Compound & Symmetry & Method & Remark & Electron effective mass [m_e] \\
\hline
cubic MgTiF$_6$ (magnesium titanium fluoride) & Fm$\bar{3}$m & TM & doubtful & 5.77 \\
orthorhombic AsSbSiZn & I2$_1$2$_1$2$_1$ & MGGAC & - & 0.21 \\
tetragonal MoO$_8$SiY$_2$ & I$\bar{4}$ & r²SCAN & - & 2.70 \\
rhombohedral Mg$_2$Pb$_5$Se$_2$Te$_5$ & R3m & mBEEF & doubtful: the gap is so narrow that the bands may be inverted & 0.66 \\
RbBrCl2 & R-3m & GGA-PBEsol & - & 0.96 \\
orthorhombic Br$_5$ClCs$_2$V$_2$ & Amm2 & r²SCAN+rVV10 & not the ground state & 1.05 \\
orthorhombic AsCsLi$_4$PRb & Pmm2 & MVS & - & 0.33 \\
cubic CsK$_2$P (cesium potassium phosphide) & Fm$\bar{3}$m & PBEsol+D3(BJ)-ATM & - & 0.36 \\
tetragonal As$_2$CaSi & I$\bar{4}$2d & GGA-PBEsol & - & 0.45 \\
monoclinic BaSrSn$_2$S$_4$ (barium strontium tin sulfide) & P2/m & r²SCAN & - & 0.30 \\
tetragonal AuK$_5$O$_2$Te & P4/mmm & r²SCAN & - & 0.92 \\
orthorhombic As$_5$B$_2$In$_3$ & Imm2 & HSE & - & 0.08 \\
orthorhombic SrLaAgSe$_3$ (strontium lanthanum silver selenide) & Cmcm & GGA-PBEsol & - & 1.07 \\
orthorhombic BaBrSe & Immm & r²SCAN & - & 0.55 \\
tetragonal Fr$_2$I$_5$MoO & I4mm & GGA-PBEsol & not the ground state; doubtful: the gap is so narrow that the bands may be inverted & 0.82 \\
monoclinic Ca$_2$WO$_5$ (calcium tungsten oxide) & C2 & r²SCAN & doubtful: two programs disagree under PBEsol & 3.07 \\
trigonal BeCd$_3$STe$_3$ & P3m1 & GGA-PBEsol & - & 0.10 \\
Ba2MgCl6 & P-62m & GGA-PBEsol & - & 0.53 \\
rhombohedral LiLaS$_2$ (lithium lanthanum sulfide) & R3m & LDA+SOC & doubtful & 1.10 \\
CdBeZn2S4 & R3m & HSE & - & 0.23 \\
rhombohedral Rb$_4$SeTe & R$\bar{3}$m & GGA-PBEsol & - & 0.30 \\
Al3P2As & I-4m2 & vdW-DF-cx & doubtful & 0.33 \\
orthorhombic CsRb$_2$KH$_4$ (cesium rubidium potassium hydride) & Cmmm & r²SCAN & - & 0.51 \\
trigonal MgBeZnTe$_3$ (magnesium beryllium zinc telluride) & P3m1 & HSE & - & 0.16 \\
triclinic Br$_2$Cl$_4$InLiNa$_2$ & P1 & LDA & - & 0.68 \\
orthorhombic ClCs$_2$I$_3$Mg & Immm & HLE17 & - & 0.56 \\
CdZn3O4 & P-4m2 & LDA+U & - & 0.14 \\
Li3TaSSe3 & R3m & GGA-PBEsol & doubtful & 1.64 \\
rhombohedral MgSe$_2$Te$_3$Zn$_4$ & R3m & TASK & - & 0.23 \\
KN3 & R-3m & MS1 & - & 1.03 \\
CsRbK2Br4 & P2/m & TPSS & - & 0.39 \\
Na2CdPbS2Se2 & Fmm2 & PBEsol+D3 & doubtful: the gap is so narrow that the bands may be inverted & 0.17 \\